DFT results

FSe in P1, no. 1 by r²SCAN+rVV10 shifted to the HSE06 gap → computed onset–gap separation (E_onset − E_gap) 0.25 eV, energy at which direct absorption first reaches 10 per micrometre 2.83 eV, α_direct at λ = 589 nm 0.00 per μm, maximum theoretical PV efficiency for a 0.5-micrometer-thick absorber (direct absorption only) 9.7 %
Ba2CaPuO6 in C2/m by r²SCAN shifted to the HSE06 gap → computed onset–gap separation (E_onset − E_gap) 0.21 eV, energy at which direct absorption first reaches 10 per micrometre 4.19 eV, α_direct at λ = 589 nm 0.00 per μm, maximum theoretical PV efficiency for a 0.5-micrometer-thick absorber (direct absorption only) 2.7 %